Computed values

* NaF(100) deposited on CdP2(010): r2SCAN+rVV10 work of separation W_sep 0.234 J/m², closest atomic contact across the interface 2.38 Å, interfacial dipole -1.22 eV
* Pnma SnS(100) on R-3m RbLuS2(10-14), fit 2: r2SCAN+rVV10 work of separation W_sep 0.381 J/m², closest atomic contact across the interface 3.10 Å, interfacial dipole 0.608 eV
* SrSe(100) deposited on In4Te3(010): r2SCAN+rVV10 work of separation W_sep 0.273 J/m², closest atomic contact across the interface 3.35 Å, interfacial dipole -0.953 eV
* Fm-3m Rh(100) on Pm-3m TmTl(100), fit 3: r2SCAN+rVV10 work of separation W_sep 5.04 J/m², closest atomic contact across the interface 2.76 Å, ΔΦ (film relative to the substrate) 1.68 eV
* SrHg(111) deposited on ScAl3N4(010) [wurtzite (11-20)]: r2SCAN+rVV10 (remark: this method failed a lab check: work of separation) work of separation W_sep 1.16 J/m²
* β-W(111) deposited on YVO4(100): r2SCAN+rVV10 (remark: this method failed a lab check: work of separation) work of separation W_sep 2.07 J/m²
* TiO2(100) [P4_2/mnm] deposited on BaSnO3(100): r2SCAN+rVV10 work of separation W_sep 1.25 J/m², closest atomic contact across the interface 1.93 Å, interfacial dipole 1.64 eV
* LaBO3(101) deposited on PbSe(100): r2SCAN+rVV10 work of separation W_sep 0.542 J/m², closest atomic contact across the interface 2.36 Å, interfacial dipole -0.426 eV